{"compound": "β-AgI", "space_group": "P63mc", "method": "PBEsol", "lowest zone-center optical phonon frequency (negative if imaginary) [cm^-1]": 20.72}
{"compound": "columbite-type O2Sn", "system": "-1.5% uniaxial strain along [100]", "method": "PBEsol", "lowest zone-center optical phonon frequency (negative if imaginary) [cm^-1]": 136.9, "ε∞ (isotropic average)": 4.814, "directionally averaged long-wavelength refractive index": 2.194, "expt.": "unstrained O2Sn (P42/mnm): refractive index = 2.1; unstrained O2Sn (rutile, P42/mnm): electronic permittivity = 3.92 (low temperature)"}